Calculated properties

formula, space group, case, functional, remark, result, experimental value
Na2CO3, "P63/mcm, no. 193", -, HSE06+BSE, -, binding energy Eb of the lowest-energy direct exciton 3.488 eV; refractive index at 589 nm including excitonic effects 1.610, "Na2CO3 (phase not stated): refractive index 1.535 (at 589 nm, anisotropic crystal)"
monoclinic NO2, "P21/c, no. 14", at 4 GPa, PET-MAD-S 1.6+D3(BJ) (machine-learned potential), -, minimum optical phonon frequency ω_min at the Γ point (imaginary modes negative) 77.88 cm-1, -
NaRhGa, "P4/nmm, no. 129", -, HSE06, -, E_form -0.46 eV per atom, -
Hg2STe, P-4m2, +3% biaxial strain in the (001) plane, SCAN+rVV10, -, cell volume per atom 29.8 Å³/atom, -
Ba2SrSb2, "P-3m1, no. 164", -, vdW-DF-cx, -, cell volume per atom 41.7 Å³/atom, -
Sr2Cu3Ge, R-3m, -, PBEsol, -, cell volume per atom 19.1 Å³/atom, -
Au2ZnCl4, "I-4, no. 82", -, PBEsol, -, effective mass of electrons 0.28 m₀, -
Cu3GeN, "Pm-3m, no. 221", -, HSE06, -, theoretical bandgap energy 0.00 eV, -
Cd9InSb2, "P-3m1, no. 164", -, MACE-MPA-0 (machine-learned potential), -, incompressibility 32 GPa, -
LiSc2TaO6, "R3, no. 146", -, r²SCAN, doubtful, effective mass of electrons 3.17 m₀, -
BeCu2BrCl3, Cm, -, PBEsol, -, cell volume per atom 20.3 Å³/atom, -
PbGe3, R-3m, -, PBEsol, -, cell volume per atom 27.1 Å³/atom, -